DFT results

PtSeTe [#12], neutral vacancy on the selenium sublattice, 36-atom supercell, referenced to the pure elements by DFT-PBEsol → defect formation energy 1.99 eV
Sc3ZrSn2 [P-4m2], neutral Zr vacancy, 24-atom cell, from the pure elements by DFT-PBEsol → defect formation energy 1.63 eV
Ga₂Al₃N₂P₃ [#1], neutral vacancy on the gallium sublattice (next to 3 N and 1 P), 30-atom supercell, referenced to the pure elements by WC (remark: doubtful: it includes the strain energy of another functional's geometry) → defect formation energy 4.28 eV
InAl₃P₃As [#8], neutral vacancy on the indium sublattice, 48-atom supercell, referenced to the pure elements by DFT-PBEsol (remark: doubtful) → defect formation energy 4.31 eV
Ca4Cu [P-1], neutral B interstitial, 30-atom cell, Cu-rich by vdW-DF3-opt2 (remark: doubtful: it includes the strain energy of another functional's geometry) → defect formation energy 0.93 eV
FeSb₄ [#20], neutral interstitial nitrogen, 30-atom host supercell, Fe-rich regime by MACE-MPA-0 (machine-learned potential) → defect formation energy 2.01 eV
Sc6O5 [C2/m], neutral Sc vacancy (site 1 of 2), 33-atom cell, O-rich by MS-PBEl (remark: doubtful: it includes the strain energy of another functional's geometry) → defect formation energy -4.57 eV
HgZn2SSe2 [P3m1], neutral S-on-Se antisite (next to 3 Hg and 1 Zn), 24-atom cell, from the pure elements by DFT-PBEsol → defect formation energy -0.22 eV
V₃W₃N₄ [#99], neutral vacancy on the vanadium sublattice (site 2 of 3), 40-atom supercell, referenced to the pure elements by DFT-PBEsol → defect formation energy 2.36 eV
TiSnTaS₆ [#8], neutral vacancy on the sulfur sublattice (next to 1 Ta and 2 Ti), 27-atom supercell, referenced to the pure elements by vdW-DF-cx (remark: doubtful: it includes the strain energy of another functional's geometry) → defect formation energy 2.85 eV
Ta₅VC₃ [#156], neutral vanadium on the tantalum site (site 3 of 5), 36-atom supercell, referenced to the pure elements by OFR2 (remark: doubtful: it includes the strain energy of another functional's geometry) → defect formation energy 0.41 eV
TiNbMo2Al12 [I4/mmm], neutral N interstitial, 32-atom cell, from the pure elements by DFT (LDA) (remark: doubtful: it includes the strain energy of another functional's geometry) → defect formation energy -0.91 eV
Mo₂ZnO₄ [#2], neutral vacancy on the zinc sublattice, 42-atom supercell, referenced to the pure elements by BEEF-vdW (remark: doubtful: it includes the strain energy of another functional's geometry) → defect formation energy 0.09 eV
Yb4Os7Ge6 [Im-3m], neutral B interstitial, 34-atom cell, from the pure elements by PET-OMat-S (machine-learned potential) → defect formation energy 0.95 eV
BaGa [#194], neutral gallium on the barium site, 24-atom host supercell, Ba-rich regime by DFT-HSE06 (remark: doubtful: it includes the strain energy of another functional's geometry) → defect formation energy 0.31 eV
LaCoC [#131], neutral carbon interstitial, 24-atom supercell, referenced to the pure elements by DFT (LDA) (remark: doubtful: it includes the strain energy of another functional's geometry) → defect formation energy 0.02 eV
TaIrCo₄ [#216], neutral vacancy on the cobalt sublattice, 24-atom supercell, referenced to the pure elements by DFT (LDA) (remark: doubtful: it includes the strain energy of another functional's geometry) → defect formation energy 1.77 eV
Mo₃ReS₄Se₄ [#25], neutral selenium on the molybdenum site (site 3 of 3), 24-atom supercell, referenced to the pure elements by DFT (LDA) (remark: doubtful: it includes the strain energy of another functional's geometry) → defect formation energy 5.82 eV
Ga5N2As3 [C2], neutral Ga vacancy (site 1 of 3), 30-atom cell, from the pure elements by DFT-r2SCAN → defect formation energy 3.45 eV
In₆N₅As [#157], neutral arsenic interstitial, 36-atom supercell, referenced to the pure elements by MS-B86bl (remark: doubtful: it includes the strain energy of another functional's geometry) → defect formation energy 3.62 eV
ordered Sn₀.₀₆₂₅Si₀.₄₃₇₅Ge₀.₅ [#111], neutral vacancy on the silicon sublattice (site 1 of 4), 32-atom supercell, referenced to the pure elements by PET-OMat-S (machine-learned potential) → defect formation energy 2.23 eV
BaCuAs [#198], neutral vacancy on the copper sublattice, 24-atom supercell, referenced to the pure elements by DFT-HSE06 (remark: doubtful: it includes the strain energy of another functional's geometry) → defect formation energy 1.19 eV
Hf₂TaSe₆, neutral vacancy on the selenium sublattice in a sheet, 36-atom supercell, referenced to the pure elements by DFT-r2SCAN → defect formation energy 3.03 eV
Rb₂PdAgF₆ [#139], neutral vacancy on the fluorine sublattice (site 1 of 2), 30-atom supercell, referenced to the pure elements by DFT-HSE06 (remark: doubtful: it includes the strain energy of another functional's geometry) → defect formation energy 1.66 eV
SrLa₄Te₅ [#139], neutral vacancy on the tellurium sublattice (next to 5 La and 1 Sr), 30-atom supercell, referenced to the pure elements by DFT-r2SCAN → defect formation energy 4.60 eV
GaAl₄B₃N₈ [#8], neutral vacancy on the nitrogen sublattice (site 5 of 8), 48-atom supercell, referenced to the pure elements by PET-OMat-S (machine-learned potential) → defect formation energy 3.99 eV
Ta₂NbMoSe₈ [#187], neutral vacancy on the selenium sublattice (site 2 of 4), 36-atom supercell, referenced to the pure elements by rVV10 → defect formation energy 2.33 eV
Al6BP7 [R3m], neutral P vacancy (site 4 of 7), 56-atom cell, from the pure elements by r²SCAN+rVV10 (remark: doubtful: it includes the strain energy of another functional's geometry) → defect formation energy 4.40 eV
CoNi₂AgAl₄ [#123], neutral vacancy on the silver sublattice, 32-atom supercell, referenced to the pure elements by DFT-HSE06 (remark: doubtful: it includes the strain energy of another functional's geometry) → defect formation energy -0.16 eV
PdAgO₂ [#12], neutral silver on the palladium site (6-fold site), 24-atom supercell, referenced to the pure elements by DFT-r2SCAN → defect formation energy 2.31 eV
La2CoCrO6 [R-3], neutral La vacancy, 40-atom cell, from the pure elements by DFT-PBEsol → defect formation energy 7.68 eV
Zr2Nb2C3 [R-3m], neutral C vacancy (next to 6 Nb), 28-atom cell, from the pure elements by DFT-HSE06 (remark: doubtful: it includes the strain energy of another functional's geometry) → defect formation energy 0.21 eV